DFT results

Q: What does RPBE give for a (01-12)-oriented surface of LuSSeY (R3m)?
A: The DFT-RPBE adsorption energy E$_{ad}$ of molecularly adsorbed N$_{2}$ is -0.22 eV.

Q: What does r²SCAN give for As$_{2}$GaPd$_{7}$ (I4/mmm)?
A: The crystal density is 10.09 g/cm^3, the energy above the lowest-energy combination of other phases is 31 meV per atom, the E$_{coh}$ per atom is 4.16 eV/atom and the total DOS at the Fermi energy is 0.29 per eV per atom.

Q: What does r²SCAN give for Ce$_{2}$O$_{5}$Sr$_{2}$ (Pbam)?
A: The crystal density is 5.81 g/cm^3, the energy above the lowest-energy combination of other phases is 31 meV per atom and the E$_{coh}$ per atom is 6.18 eV/atom.

Q: What does HSE give for tetragonal palladium monosulfide?
A: The calculated minimum direct band gap is 1.10 eV, the calculated SOC-corrected band gap is 0.89 eV, the crystal density is 6.68 g/cm^3 and the energy above the lowest-energy combination of other phases is 18 meV per atom.
Experimentally, it has a band gap of 1.6 eV, a band gap of 1.6 eV (approximate, n-type) and a density of 6.7 g/cm³ (tetragonal, 298 K).

Q: What does r2SCAN+rVV10 give for Nb$_{5}$S$_{16}$Sn$_{6}$ (Cm)?
A: The crystal density is 4.96 g/cm^3, the energy above the lowest-energy combination of other phases is 20 meV per atom, the E$_{coh}$ per atom is 4.76 eV/atom and the total DOS at the Fermi energy is 0.57 per eV per atom.

Q: What does r²SCAN give for ZrTi5N5 (Cm)?
A: The volume per atom is 10.8 Å^3/atom.

Q: What does r²SCAN give for a (001)-oriented surface of Mg$_{2}$O$_{4}$Ru (P4$_{1}$22)?
A: The ionisation energy is 4.06 eV.

Task: estimate the r²SCAN result for the (001) surface of Ba2Zr3Ir7Pt2Al5 (Amm2).
Answer: E$_{surf}$ 0.26 J/m^2

Q: What does HSEsol give for ordered Mg$_{0.25}$Hg$_{0.25}$Cd$_{0.5}$S (I-42m)?
A: The net magnetic moment μ is 0.00 μB per atom.

Task: estimate the r²SCAN result for Ag$_{3}$Te$_{4}$V (P-43m).
Answer: r2SCAN-calculated ε$_{inf}$ 7.72

Task: estimate the r²SCAN result for a (10-12)-oriented surface of As$_{3}$BO$_{12}$Sc$_{2}$ (P6$_{3}$/m) (remark: perhaps lowered by a distortion).
Answer: E$_{surf}$ 0.86 J/m^2

Q: What does r²SCAN give for Nb$_{9}$O$_{16}$Rb$_{4}$ (C2/m)?
A: The net magnetic moment μ is 0.00 μB per atom.

Task: estimate the HSE result for rhombohedral potassium metaniobate.
Answer: calculated minimum direct band gap 4.87 eV and crystal density 4.61 g/cm^3
As measured, KNbO3 (distorted perovskite, Amm2) has a density of 4.62 g/cm³.

Q: What does r²SCAN give for a (010)-oriented surface of ordered ScHf$_{0.75}$Zr$_{0.25}$Fe$_{4}$ (Cmm2)?
A: The E$_{surf}$ is 2.44 J/m^2.

Task: estimate the r2SCAN+rVV10 result for Ba16Hf8S35 (C2).
Answer: net magnetic moment μ 0.00 μB per atom

Q: What does r2SCAN+rVV10 give for the (101) surface of Sr2Pd2In (C2/c)?
A: The E$_{surf}$ is 0.88 J/m^2.

Q: What does r2SCAN+rVV10 give for molybdomenite (lead(II) selenite)?
A: The self-trapped hole (STH) binding energy is 0.21 eV and the hole polaron level above the VBM is 1.10 eV.

Q: What does r²SCAN give for O$_{5}$Sc$_{3}$Tl (Cmcm)?
A: The heat of formation is -3.20 eV/atom.

Task: estimate the HSE result for HfO$_{4}$Th (C2/c).
Answer: calculated minimum direct band gap 6.53 eV

Task: estimate the r²SCAN result for AcC$_{2}$Ni (Cc).
Answer: volume per atom 14.9 Å^3/atom

Task: estimate the r²SCAN result for a (115)-oriented surface of Ni$_{15}$Si$_{4}$Ti (P4/mmm) (NM calculation).
Answer: E$_{surf}$ 2.19 J/m^2

Task: estimate the r²SCAN result for a hydrogen interstitial (H$_{\mathrm{i}}$) in Al$_{2}$Pt$_{2}$Si (P-3m1).
Answer: H–host binding energy for a single guest atom -0.85 eV, volume change on inserting one H atom 20.0 Å3 and net cell magnetic moment change ΔM for one added H atom 0.00 μB

Task: estimate the r²SCAN result for a (10-1)-oriented surface of titanium(IV) oxide (P2$_{1}$/m).
Answer: E$_{surf}$ 0.50 J/m^2
When TiO2 (rutile, P42/mnm) is measured, the mean surface energy is 2.2 J/m² (calorimetry).

Q: What does r²SCAN give for a (10-14)-oriented surface of Gd$_{2}$H$_{2}$KS$_{2}$ (R-3m)?
A: The E$_{surf}$ is 0.67 J/m^2.

Task: estimate the HSE result for GaLuO$_{13}$Sn$_{4}$Zr (C2/m).
Answer: heat of formation -2.21 eV/atom

Task: estimate the r2SCAN+rVV10 result for CrW2Mo2O15 (P-1).
Answer: crystal density 5.38 g/cm^3, energy above the lowest-energy combination of other phases 25 meV per atom and E$_{coh}$ per atom 5.85 eV/atom

Task: estimate the r²SCAN result for a hydrogen interstitial (H$_{\mathrm{i}}$) in As$_{4}$HfSc$_{3}$ (Pm-3m).
Answer: H–host binding energy for a single guest atom -1.06 eV, volume change on inserting one H atom 2.8 Å3 and net cell magnetic moment change ΔM for one added H atom 0.00 μB

Task: estimate the r2SCAN+rVV10 result for Ba$_{3}$Cu$_{2}$Ge$_{2}$O$_{3}$ (I4/mmm).
Answer: net magnetic moment μ 0.00 μB per atom

Q: What does r²SCAN give for Co$_{5}$Ga$_{2}$La$_{2}$ (R-3m)?
A: The net magnetic moment μ is 0.26 μB per atom.

Q: What does r2SCANh give for AsFeO$_{3}$ (C2/m)?
A: The heat of formation is -1.48 eV/atom.

Q: What does r²SCAN give for a (101)-oriented surface of CuInPt$_{2}$ (P4/mmm)?
A: The E$_{surf}$ is 1.52 J/m^2.

Task: estimate the r²SCAN result for a (321)-oriented surface of dicobalt boride (I4/mcm).
Answer: E$_{surf}$ 2.79 J/m^2